Calculated properties

crystal & method & remark & result \\
\hline
Au(111) on MoB2(01−12) (rhombohedral MoB2 structure) & r2SCAN+rVV10 & - & work of separation 2.85 J/m²; work of adhesion (at most twice the metal's surface energy) 2.45 J/m²; contact angle 0 degrees; spacing 1.70 Å \\
HfPd$_3$/AlGaN$_2$(000$\bar{1}$) interface & r2SCAN with HSE06 band edges & this method failed its lab check & electron barrier 1.64 eV; hole barrier 2.54 eV \\
vertical WTeS/HfSeS heterostructure of monolayers & HSE06 with r2SCAN's spin-orbit shift & - & theoretical lower sheet's gap 1.411 eV; theoretical upper sheet's gap 1.649 eV \\
Pm-3m YbHg(110) on Fm-3m PbSe(110) & r2SCAN+rVV10 with HSE06 band edges & this method failed a lab check: a barrier's change between two metals on one substrate & hole barrier 0.72 eV \\
triclinic HfZrO$_4$(101) [baddeleyite (-101)] with an AlInN$_2$(110) [wurtzite (10-10)] overlayer & r2SCAN+rVV10 with HSE06 band edges & - & valence offset (film less substrate) 1.01 eV; conduction offset (film less substrate) -1.85 eV \\
SrO$_2$(001) with a CaTe(100) overlayer & r2SCAN+rVV10 with HSE06 band edges & - & valence offset (film less substrate) 2.39 eV; conduction offset (film less substrate) -0.29 eV \\
I41/amd Sn(110) on Pbca ZnAs(001) & r2SCAN+rVV10 & - & shortest distance across 2.61 Å; interface dipole -0.02 eV \\
Ti$_2$AlC/BeTe(110) interface & r2SCAN & - & interface energy 0.09 J/m² \\
VIr$_3$/c-BN(001) interface & r2SCAN with HSE06 band edges & this method failed its lab check & electron barrier 3.34 eV; hole barrier 2.44 eV \\
a-Ta$_{0.7}$In$_{0.3}$O$_{2.2}$/4H-SiC stack & r2SCAN with hybrid band edges & a learned potential made the glass; this method failed a lab check: barrier for electrons & electron barrier 0.005 eV \\
PdCu$_3$(111)/AcBr$_3$(10$\bar{1}$0) & r2SCAN+rVV10 with HSE06 band edges & this method failed a lab check: a barrier's change between two metals on one substrate & electron barrier 1.66 eV; hole barrier 3.26 eV \\
Si$_2$N$_2$O(010) with a ScAlO$_3$(110) overlayer & r2SCAN+rVV10 with HSE06 band edges & - & valence offset (film less substrate) -0.32 eV; conduction offset (film less substrate) -0.44 eV \\
Dy/GaAs(001) interface & r2SCAN & - & interface energy -3.62 J/m² \\
LaCd(100) on top of AgCu$_2$PS$_4$(010) & r2SCAN+rVV10 & this method failed a lab check: work of separation & work of separation 3.95 J/m² \\
AlInAs$_2$(001) [zincblende (100)] with an InAs(100) overlayer, lattice match 4 & r2SCAN+rVV10 with dielectric-dependent hybrid r2SCAN band edges & not checked against measurements & valence offset (film less substrate) 0.24 eV; conduction offset (film less substrate) -1.06 eV \\
a-Tm$_{0.6}$Ta$_{0.4}$O$_{1.9}$/GaN stack & r2SCAN & a learned potential made the glass & insulator density 8.552 g/cm³; insulator's optical permittivity 3.931 \\
vertical PtSeTe/WSi$_2$N$_4$ heterostructure of monolayers & r2SCAN+rVV10 with HSE06 band edges & this method failed a lab check: barrier for holes & hole barrier from the lower sheet into the upper -0.938 eV \\
AuSn(10$\bar{1}$0) on top of orthorhombic BaTiO$_3$(100) & r2SCAN+rVV10 & - & shortest distance across 2.13 Å; interface dipole 0.20 eV \\
a-HfO$_2$ with a crystalline Zr$_3$TaC$_4$ overlayer & r2SCAN & a learned potential made the glass; this method failed its lab check & effective work function 4.067 eV \\
PdGa(111) on top of InN(10$\bar{1}$0) & r2SCAN+rVV10 & - & shortest distance across 1.86 Å; interface dipole -0.23 eV \\
AlTaO$_4$(010) with a TeO$_2$(101) overlayer & r2SCAN+rVV10 with HSE06 band edges & - & valence offset (film less substrate) 0.06 eV; conduction offset (film less substrate) -0.80 eV \\
vertical HfS$_2$/SbI$_3$ heterostructure of monolayers & HSE06 with r2SCAN's spin-orbit shift & - & theoretical lower sheet's gap 2.416 eV; theoretical upper sheet's gap 2.007 eV \\
ScPt(110)/Ta$_3$N$_5$(001) & r2SCAN+rVV10 with HSE06 band edges & this method failed a lab check: a barrier's change between two metals on one substrate & electron barrier 0.19 eV; hole barrier 2.05 eV \\
NbPd$_3$(001) on top of cubic CdSe(100) & r2SCAN+rVV10 & - & shortest distance across 2.57 Å; interface dipole -0.73 eV \\